First-principles data

At the vdW-DF-cx level, a (110)-oriented surface of IrRu (I41/amd) (film thickness 9.4 Å) shows a near-Fermi-level density of states (DOS, window half-width ≈ 0.2 eV) of 1.273 states/eV per atom.

According to DFT (PBEsol), a (11-20)-oriented surface of AuIn2NiPd (P3m1) (film thickness 4.4 Å) has a vacuum work function of 4.41 eV.

According to DFT (PBEsol), a (11-20)-oriented surface of AgAu3Zn4 (R-3m) (film thickness 11.0 Å) has a specific surface energy of 1.01 J m-2.

At the WC level, NbO8Sc2Ta (Immm) (remark: doubtful: it includes the strain energy of another functional's geometry) shows a formation energy per atom of -3.15 eV/atom.

According to DFT (r2SCAN), PPdSc (P31m) has an a-axis lattice constant of 6.602 Å and a lattice parameter c of 3.776 Å.

At the DFT (PBEsol) level, FePt2Au (P4/mmm) shows a lowest zone-center optical phonon frequency (negative if imaginary) of 72.70 cm⁻¹.

According to SG4, a substitutional iron impurity at the ruthenium site in AlRu4TaTi2 (P4/mmm) (site fraction 1/16) has a near-Fermi-level density of states (DOS, window half-width ≈ 0.4 eV) of 0.217 states/eV per atom.

According to hybrid DFT (HSE06), In7Mg (Fm-3m) (remark: doubtful) has a near-Fermi-level density of states (DOS, window half-width ≈ 0.4 eV) of 0.470 states/eV per atom.